1. CaAuSb in P63mc: SevenNet-l3i5 (machine-learned potential) ΔH_f -0.83 eV atom⁻¹
2. tetragonal intermetallic Sr₂Cu in I4/mcm: DFT-PBEsol ΔH_f 0.06 eV atom⁻¹
3. orthorhombic intermetallic RuIr₃ in Cmmm: r²SCAN+SOC ΔH_f -0.03 eV atom⁻¹
4. monoclinic intermetallic VAl in Cm: DFT (LDA) (remark: doubtful: it includes the strain energy of another functional's geometry) ΔH_f -0.18 eV atom⁻¹